First-principles data

| formula | symmetry | lab value | theory | remark | result |
|---|---|---|---|---|---|
| rutile-type O<sub>2</sub>Zr | - | O2Zr (monoclinic, P21/c): cohesive energy 7.63 eV per atom (atomization enthalpy at 298 K, thermochemical cycle); O2Zr (phase not stated): density 5.76 g/cm³ | r2SCAN+rVV10 | - | calculated density 5.34 g/cc; E<sub>coh</sub> 7.62 eV atom⁻¹ |
| niobium sulfide NbS<sub>4</sub> | P-1 | - | r2SCAN+rVV10 | - | mean atomic volume 22 Å³/atom |
| AlPO4 | P-1 | AlPO4 (phase not stated): formation enthalpy -1733.8 kJ/mol (single crystal, 298 K) | DFT (r2SCAN) | - | formation energy -2.8 eV atom⁻¹ |
| manganese copper aluminum germanide Mn<sub>3</sub>CuAl<sub>2</sub>Ge<sub>2</sub> | P-4m2 | - | DFT (r2SCAN) | - | formation energy -0.1 eV atom⁻¹ |
| calcium magnesium copper arsenide CaMgCu<sub>2</sub>As<sub>2</sub> | P-3m1 | - | derived from HSE06 under pressure (with r2SCAN's cells and pressures) | - | −Δ(E<sub>g</sub>,dir − E<sub>g</sub>) at ΔV/V = +1% (HSE06) 55 meV |
| AsNb<sub>2</sub>P(001) surface | Pmn2<sub>1</sub> | - | DFT (PBEsol) | - | surface energy per unit area 2.1 J/m^2 |
| manganese gallium silicide MnGa<sub>2</sub>Si<sub>3</sub> | C2/m | - | DFT (r2SCAN) | - | mean atomic volume 18 Å³/atom |
| magnesium iron molybdenum oxide MgFeMoO<sub>4</sub> | Imma | - | r2SCAN+U | - | mean atomic volume 11 Å³/atom |
| Y2NiSnSe6 | P1 | - | r2SCAN+rVV10 | - | calculated density 5.36 g/cc; signed distance to the hull of all other phases (positive above) 53 meV atom⁻¹; E<sub>coh</sub> 4.58 eV atom⁻¹; density of states at the Fermi level 0.23 per eV per atom |
| iron germanide Fe<sub>4</sub>Ge<sub>3</sub> | P-4m2 | - | DFT (r2SCAN) | the magnetic order is undecided | maximum local magnetic moment 2.80 Bohr magnetons; J<sub>s</sub> 1.21 T; magnitude of the spin polarisation P at the Fermi energy 3 %; E(lowest non-FM order) − E(FM) 0.0 meV per magnetic atom |
| iron fluoride FeF<sub>3</sub> | I-4 | FeF3 (R-3c): saturation magnetisation 0.004 T (300 K, weak net moment of antiferromagnet); FeF3 (pyrochlore, Fd-3m): ordered moment 3.32 μB (for Fe, neutron diffraction) | r2SCAN+U | - | maximum local magnetic moment 3.91 Bohr magnetons; J<sub>s</sub> 0.00 T; E(lowest non-FM order) − E(FM) -90 meV per magnetic atom |
| scandium tin selenide Sc<sub>2</sub>SnSe<sub>5</sub> | C2/m | - | r2SCAN+rVV10 | - | formation energy -1.3 eV atom⁻¹ |
| CoNi6Ga | P4/mmm | - | DFT (r2SCAN) | - | calculated density 9.19 g/cc; signed distance to the hull of all other phases (positive above) 11 meV atom⁻¹; E<sub>coh</sub> 4.57 eV atom⁻¹; density of states at the Fermi level 0.69 per eV per atom |
| SrSn2Bi2 | R-3m | - | the learned potential PET-MAD, at its own relaxed structure and not DFT's | - | mean atomic volume of the MLFF-optimized structure 34.61 Å³/atom; ML-potential energy of formation for structures optimised with the same potential -0.337 eV atom⁻¹; machine-learned force field energy above the hull of competing phases at MLFF-optimised geometries 100 meV atom⁻¹ |
| GeS<sub>6</sub>W<sub>2</sub> | Pm | - | r2SCAN+rVV10 | - | calculated density 5.84 g/cc; signed distance to the hull of all other phases (positive above) 45 meV atom⁻¹; E<sub>coh</sub> 5.07 eV atom⁻¹ |
| Ag2CuSbO4 | P-1 | - | r2SCAN+rVV10 | - | formation energy -0.8 eV atom⁻¹ |